First-principles data

Compound  Space group  Method  Result
Sr2AcPaSb4  P2/m  r2SCAN+rVV10  hole eff. mass (11° from [101]) 0.21 m_0; mh* (∥ b) 0.63 m_0; hole eff. mass (11° from [10−1]) 1.3 m_0
CsKIBr  R3m  r2SCAN+rVV10  effective mass of holes in the a–b plane 2.6 m_0; hole effective mass along the c axis 19 m_0